First-principles data

When SiSF<sub>2</sub> (No. 52) is calculated with r2SCAN+rVV10, the mean electron effective mass is 1.70 m_e.
When Li<sub>4</sub>RuTcO<sub>6</sub> (No. 5) is calculated with DFT-r2SCAN, the mean electron effective mass is 17.00 m_e.
We ran DFT-r2SCAN on Ba<sub>2</sub>InRuO<sub>6</sub> (No. 164) and found that its mean electron effective mass is 4.50 m_e.
When CuCoF<sub>4</sub> (No. 140) is calculated with r2SCAN+U, the mean electron effective mass is 5.40 m_e.
When Rb3Mg2USe6 (C2/m) is calculated with r2SCAN+rVV10, the mean electron effective mass is 8.00 m_e.
When KSb<sub>2</sub>Se<sub>4</sub> (No. 2) is calculated with r2SCAN+rVV10, the mean electron effective mass is 0.63 m_e.
When ordered Cs<sub>0.25</sub>Na<sub>0.5</sub>Li<sub>0.25</sub>F (No. 63) is calculated with DFT-r2SCAN, the mean electron effective mass is 0.55 m_e.
We ran DFT-r2SCAN on Cu2 Ga1 O7 Sr2 Tb1 (Ima2) and found that its mean electron effective mass is 1.00 m_e.
We ran r2SCAN+rVV10 on C13H6F5N (P-1) and found that its mean electron effective mass is 1.50 m_e.
We ran r2SCAN+rVV10 on Ba2MnAlS5 (Cmc2_1, no. 36) and found that its mean electron effective mass is 1.90 m_e.
We ran r2SCAN+U+rVV10 on Cs<sub>2</sub>Ag<sub>2</sub>MnCl<sub>6</sub> (No. 12) and found that its mean electron effective mass is 0.43 m_e.
We ran r2SCAN+rVV10 on Ag<sub>3</sub>PSe<sub>4</sub> (No. 121) and found that its mean electron effective mass is 0.13 m_e.
We ran DFT-r2SCAN on TaMnFeGe (No. 216) and found that its mean electron effective mass is 0.55 m_e.
We ran DFT-r2SCAN on TmScGe<sub>2</sub>O<sub>7</sub> (No. 5) and found that its mean electron effective mass is 0.48 m_e.
We ran r2SCAN+rVV10 on Sc<sub>2</sub>H<sub>2</sub>Br<sub>3</sub>Cl (No. 156) and found that its mean electron effective mass is 2.70 m_e.
We ran r2SCAN+rVV10 on In<sub>2</sub>SiSe<sub>3</sub> (No. 2) and found that its mean electron effective mass is 0.56 m_e.